| Compound | Case | Method | WBI(Ge–H_leaving) | IAO charge on the central Ge atom [e] | IAO charge on the leaving H [e] | Wiberg bond index of the newly formed Ge–O bond |
|---|---|---|---|---|---|---|
| intermediate in the aqueous cleavage of the Ge-H bond of GeH2(SiH3)-H (a cluster model of SiGe) by NH2O⁻ | 3 further explicit waters, etchant at 1 mol/L, associative path; at this point: adduct | ωB97M-V/SMD//B3LYP-D4 | 0.75 | 0.35 | -0.26 | 0.27 |